Computed values

[r2SCAN+rVV10] bare Cu(111), full inhibitor layer of butylamine (bound by BuNH2 → C4H10N* + ½ H2), 1.48 nm² cell, 6.1 molecules per nm² (remark: the full layer is unfavourable at 200 °C and 100 Pa): average nitrogen–copper distance for the bonds that attach the adsorbate to the surface = 1.99 Å, mean qB of the largest adsorbed fragment of each molecule = -0.48 e, difference in cell dipole moment, inhibited minus uninhibited surface (positive if its positive end points outward) = 1.58 e Å